DFT results

Task: estimate the DFT (LDA) result for a 2D sheet of rhombohedral TlGaSeTe (R3m, No. 160) (3-layer) (remark: doubtful).
Answer: CBM depth below vacuum 3.91 eV

Q: What does hybrid DFT (HSE06) give for orthorhombic In3PAsSb(100) surface (Imm2, No. 44) (film 4.4 angstroms in thickness)?
A: The CBM depth below vacuum is 3.45 eV.

Q: What does PBE+D3(BJ) give for a 2D sheet of monoclinic Bi4Se5Te (C2/m, No. 12) (1L)?
A: The CBM depth below vacuum is 4.92 eV.

Task: estimate the DFT-PBEsol result for the (110) surface of YbH2 (Pnma) (8.9 Å film) (remark: 4f levels left out).
Answer: CBM depth below vacuum 1.95 eV